Computed values

| Crystal | Space group | Functional | Result |
|---|---|---|---|
| CdGa4P4S | #8 | r2SCAN with the gap of HSE06, with independent particles | highest principal refractive index at 1550 nm 2.92 |
| (210)-oriented SrPtSn surface | #62 | r2SCAN meta-GGA | work function 3.19 eV |
| Fe3Co4Al | #123 | r2SCAN meta-GGA | density 7.83 g/cm³; energy above competing phases -3 meV/atom; cohesive energy 4.86 eV/atom; states at Fermi level 0.18 per eV per atom |
| MgMo3S4 | P-1 | r2SCAN+rVV10 | volume 17.5 Å³/atom |